Au3AgIn (P3m1) by DFT-PBE -> E_f -0.07 eV/atom